Calculated properties

crystal; space group; system; theory; remark; result
solid CuCl; F-43m; etch reaction CuCl(s) + 2 pyridine(g) → CuCl(py)2(g) (py = pyridine); RPBE//r2SCAN+rVV10; only r2SCAN+rVV10 has a lab check's verdict; overall reaction energy per atom removed -0.42 eV
In-Ga-O in the amorphous phase (In:Ga at. ratio 2:1); -; "O atom (bonded to 1 In and 2 Ga; 2.95 Å from the defect) at an O vacancy holding one H (charge +1; as H on metal; the missing O was bonded to 4 In; nearest metals In at 2.2 Å, In at 2.2 Å, In at 2.5 Å, In at 2.6 Å and Ga at 3.6 Å)"; HSE06 on r2SCAN geometries; "such values missed their lab check; a learned potential made the glass"; quadrupole coupling C_Q of ¹⁷O 5.75 MHz
ordered In₀.₂₅Al₀.₇₅P; P4̄3m; Niᵢ, an ordered alloy; r2SCAN with HSE06 band edges; "a lower state may be missing; less sure for a partly filled d or f shell; the host's gap may be too narrow"; "transition level above valence band (+1/0) 0.82 eV; transition level below conduction band (+1/0) 1.58 eV"
gas-phase protolysis Pt(CH3)2CpF + HF → Pt(CH3)CpF2 + CH4; -; -; PW6B95-D3(BJ)//ωB97X-D3(BJ); "the same calculation in ωB97M-V missed its lab check on activation energies; part of the path wasn't followed, so the barrier may be higher"; activation enthalpy at 298 K (from separated reactants, singlet path) 153.1 kJ/mol
the aqueous equilibrium [Zn(H2O)6]²⁺ + C10H8N2 ⇌ [Zn(C10H8N2)(H2O)4]²⁺ + 2 H2O; -; ligand, in any protonation state: 2,2′-bipyridine; PBE0-D3(BJ)/SMD//B3LYP-D4 with 12 explicit outer waters; "the same calculation in ωB97M-V/SMD missed its lab check; the method's mean absolute error on like measurements is 3.3 log units"; log10 of the binding constant at 25 °C 9.8
pristine Al(111) slab; -; gain peak (mostly the C-H stretch of CH bonded to two C and Ru) in the infrared difference spectrum (after less before, reacting groups only, field normal to the surface, 20 cm-1 line width) of the step RuCp2 → Ru(C5H5)* + C5H5*, 1.1 nm² cell; r2SCAN+rVV10; "such values missed their lab check in r2SCAN+rVV10; the product may have lower forms"; harmonic wavenumber 3231 cm-1
SiH2CH3 adsorbed on Si-terminated NbSi2(10-12) precovered with 13.7 Si per nm²; -; 1.53 nm² cell; rev-vdW-DF2; "this method missed its lab check on clean surfaces; the layer has a lower arrangement that the search missed"; "formation energy (against CH4(g), SiH4(g) and H2(g)) -0.53 eV; change in adsorption energy from the clean surface (positive if weaker) 0.33 eV"
a single Ru adatom at an A step (with a square microfacet), with Si in every third site of its edge, of Ru(0001); -; -; transition-state theory on r2SCAN+rVV10 with PBEsol's prefactor; "this method missed its lab check on barriers; functionals disagree on its spin; the slab's magnetism may be an artefact; the added element's arrangement is assumed; the prefactor is assumed, and may be tenfold off"; "rate per path of descending the step by exchange (25 °C) 8.4e+06 s⁻¹; rate per path of descending the step by exchange (100 °C) 1.1e+08 s⁻¹; rate per path of descending the step by exchange (250 °C) 2.1e+09 s⁻¹; rate per path of descending the step by exchange (400 °C) 1.1e+10 s⁻¹"
bare Ta(110); -; ordered monolayer of the alkyne C6H10 (R-C≡CH → RCC* + ½ H2, R = butyl), 4.35 molecules per nm², 1 per cell; BEEF-vdW on rev-vdW-DF2 geometries; not checked against measurements; "reaction energy per molecule (from the uncoated surface and the gas, negative if favourable) -3.80 eV; work function of the uncoated surface 5.01 eV"
(SH + H)/Ge(100)-(2×1) (one pair on each dimer, every SH on the same side of the row); -; etch step (*Ge)2(*GeH)Ge(SH) + HF(g) → (*Ge)2(*GeH)GeF + H2S(g) (HF replacing SH), at the Ge that starts bonded to S at 2.27, Ge at 2.45, Ge at 2.46 and Ge at 2.51 Å, whose 2.27 Å bond breaks, 1.28 nm² cell; RPBE//r2SCAN+rVV10; not checked against measurements; "adsorption energy before reaction (negative if bound) -0.17 eV; reaction energy (from the separated reactants to the separated products) -0.02 eV; reaction energy (from the separated reactants to the adsorbed products, before desorption) 0.30 eV; desorption energy of the gaseous product -0.33 eV"
gaseous Co(C2H5)Cl2I; -; -; ωB97M-V//ωB97X-D3(BJ); "spin-contaminated; a ground state's spin is unsure"; energy of the quartet relative to the doublet 3.0 kJ/mol
WCl₆* → WCl₅* + Cl* on W-precovered, Si-terminated tetragonal WSi₂(112) (18.5 W/nm²); -; 1.24 nm² cell; r2SCAN+rVV10//rev-vdW-DF2; "the same calculation in rev-vdW-DF2 missed its lab check on clean surfaces' barriers; the layer is metastable; only an estimate, as no saddle converged"; energy of the transition state relative to the gas-phase reactant -6.48 eV
silanol-bearing α-cristobalite SiO₂(101) (4.9 single SiOH/nm²); -; one impact of a neutral 50 eV Ar atom, incident along the normal, on a line that passes 0.60 Å from H 0.1 Å above the top and 1.31 Å from O 0.3 Å below the top, slab at 0 K, depths below the host's highest atom, negative above it; r2SCAN molecular dynamics; "the total energy wasn't well conserved; one trajectory, not a mean"; "gain in potential energy (at 0.8 fs) -0.02 eV; gain in potential energy (at 5 fs) 0.05 eV; gain in potential energy (at 9.2 fs) 0.96 eV; gain in potential energy (at 13.4 fs) 4.99 eV; gain in potential energy (at 18.4 fs) 8.95 eV; gain in potential energy (at 23.6 fs) 6.74 eV"
amorphous Al2O3 on monolayer MoS2; -; "Al atom (bonded to 4 O at 1.71 to 1.86 Å; 1.7 Å from the defect's centre; 1.9 Å into the amorphous Al2O3 from the interface) at an O dangling bond (backed by two Al) (charge -1; 1.6 Å into the amorphous Al2O3 from the interface) in a stack"; PBEsol ΔSCF on HSE06+D3(BJ) geometries; "atoms' shifts narrowly missed their lab check; one small model of the interface; the frozen core made Al's shifts 12% off in test molecules"; "core-level Al 2p binding-energy shift (relative to the mean line inside the amorphous Al2O3 without the defect) -1.52 eV; initial-state part of the Al 2p shift (relative to the mean line inside the amorphous Al2O3 without the defect) -1.43 eV; final-state (screening) part of the Al 2p shift (relative to the mean line inside the amorphous Al2O3 without the defect) -0.09 eV"
monoclinic HfO₂; P2₁/c; W_{Hf}–Mg_{Hf} complex, charge -2, spin 1, about C1 symmetry, nucleus: Hf with 7 O at 2.04 to 2.25 Å, 3.42 Å from the atom with the most spin; PBEsol on HSE06 geometries; "hardly checked against measurements for such a metal; the isotropic part lacks core polarization"; "isotropic ¹⁷⁷Hf hyperfine coupling a 9.46 MHz; axial ¹⁷⁷Hf hyperfine coupling b (A∥ = a + 2b) 0.27 MHz"
cubic Y2O3; Ia-3; Ca on Y's site next to N on O's site, charge -1, spin 1/2, on the Y site with 6 O at a mean 2.28 Å, about C1 symmetry; HSE06; -; "net spin on all the Ca atoms 0.03 electrons; net spin on all the N atoms 0.88 electrons; net spin on all the O atoms 0.09 electrons; net spin on all the Y atoms -0.01 electrons"